Computed values

At the PBE level, monoclinic ordered HfGe₀.₅Si₀.₅O₄ (No. 12) shows a me* of 0.38 m₀.
At the PBEsol level, rhombohedral ordered Cs₀.₅K₀.₅Pt₂Se₃ (No. 160) shows a me* of 0.35 m₀.
At the PBE level, tetragonal GeSn₂N₄ (No. 122) shows a me* of 0.10 m₀.
According to optB88-vdW, a 2D sheet of γ-InSe (3 ML) has a me* of 0.14 m₀.
At the r2SCAN level, monoclinic Al₄GeO₈ (No. 12) shows a me* of 0.43 m₀.
According to PBEsol, monoclinic ordered AlP₀.₂₅As₀.₇₅ (No. 6) (remark: doubtful) has a me* of 0.30 m₀.
At the PBEsol level, ScInN2 (P2/m) shows a me* of 0.42 m₀.
According to r2SCAN, monoclinic InGa₂Al₃As₅P (No. 8) has a me* of 0.17 m₀.
At the r2SCAN level, a 2D sheet of monoclinic ordered W₀.₅Mo₀.₅SSe (No. 8) (2 ML) (remark: doubtful) shows a me* of 0.79 m₀.
According to RPBE+D3, trigonal InGaAlP₃ (No. 156) has a me* of 0.13 m₀.
At the PBE+D3(BJ) level, a 2D sheet of monoclinic ordered Hf₀.₅Ti₀.₅S₂ (No. 15) (2 ML) (remark: doubtful) shows a me* of 0.56 m₀.
According to GLLB-SC, Ga2TeSe (Cm) has a me* of 0.22 m₀.
According to SCAN, monoclinic Ga₄Al₂P₃As₃ (No. 8) has a me* of 0.11 m₀.
According to r2SCAN, CsK3Tl4O4 (P1) has a me* of 0.44 m₀.
At the r2SCAN+rVV10 level, a 2D sheet of alpha-ZrNI (2 ML) shows a me* of 0.30 m₀.
At the r2SCAN level, a sheet of Pb2SeSO6 (remark: doubtful) shows a me* of 1.55 m₀.
At the r2SCAN+rVV10 level, monoclinic ordered Sn₀.₅Si₀.₅O₂ (No. 3) shows a me* of 0.47 m₀.
According to PW91, monoclinic Co₂SbAsS₂ (No. 4) (remark: doubtful) has a me* of 3.36 m₀.
According to PBEsol, monoclinic ordered LiSn₀.₅Ge₀.₅NO (No. 7) has a me* of 0.34 m₀.
According to LDA, Na2BiSbO4 (C2) has a me* of 0.44 m₀.
According to PBE+D3(BJ), a 2D sheet of monoclinic Cd₂SbPS₆ (No. 8) (2 ML) has a me* of 0.21 m₀.
At the PBEsol level, trigonal WSSe (No. 164) shows a me* of 0.49 m₀.
At the AM05 level, monoclinic InGaS₃ (No. 9) shows a me* of 0.22 m₀.
At the r2SCAN level, rhombohedral ordered La₂Hf₀.₅Zr₁.₅O₇ (No. 166) shows a me* of 1.10 m₀.
According to PBEsol, AgHf2N3 (R-3m) has a me* of 0.44 m₀.
According to r2SCAN, tetragonal BiSi₂NbO₈ (No. 119) has a me* of 1.56 m₀.
At the PBE level, ScInAl2O6 (R3) shows a me* of 0.41 m₀.
According to PBEsol, trigonal ordered Mg₀.₂₅Cd₀.₂₅Zn₀.₅S (No. 156) has a me* of 0.17 m₀.
At the SCAN level, monoclinic ordered GaP₀.₈Sb₀.₁As₀.₁ (No. 6) shows a me* of 0.10 m₀.
According to r2SCAN+rVV10, Ge3N2O3 (Cmcm) has a me* of 0.24 m₀.
According to r2SCAN, hexagonal RbNiCl₃ (No. 194) (remark: doubtful) has a me* of 5.63 m₀.
At the r2SCAN level, monoclinic ordered Hf₀.₅Zr₀.₅GeO₄ (No. 8) shows a me* of 0.54 m₀.